First-principles data

When trigonal calcium sulfide CaS2 [P-3m1, #164] is calculated with DFT-r2SCAN (remark: doubtful: it includes the strain energy of another functional's geometry), the total energy with respect to the Pna21 structure is 777.5 meV per atom.
We ran rSCAN on CdTiO3 [Pmc21] (remark: doubtful: it includes the strain energy of another functional's geometry) and found that its total energy with respect to the Pna21 structure is 0.11 meV per atom.